According to r²SCAN, MoZn2O5 (Pnma) has a density ρ of 4.72 g cm⁻³, a ΔE vs. competing phases of 37 meV per atom and an energy of cohesion of 4.71 eV/atom. According to r2SCAN+rVV10, HgCuO2 (Imma) has a formation enthalpy of -0.59 eV/atom. At the r2SCAN+DMFT at 600 K with a fixed double counting, paramagnetic level, RuFe3La4 (R-3m) (double counting: fixed, bands: r2scan, kelvin: 600) shows a paramagnetic DMFT band gap of 0.0 eV, a largest dynamically screened local magnetic moment along a single axis in the paramagnetic phase (DMFT) of 1.13 Bohr magnetons and a largest instantaneous local magnetic moment along one axis from DMFT of 2.08 Bohr magnetons. According to r2SCAN+rVV10, Pd5As3 (Pm) has a net spin moment of 0.00 μ_B/atom. According to r²SCAN, WGa2N4 (Pna2_1) has a formation enthalpy of -0.35 eV/atom. According to r²SCAN, WHfBaO6 (P312) has a volume per atom of 15.8 Å³ per atom. At the HSE level, Ca2PN3 (Cmce) shows a computed smallest direct band-gap energy E_g,dir of 3.94 eV. At the r2SCAN+rVV10 level, TiCuBiO4 (P2_1/c) shows a computed band gap E_g of 0.82 eV.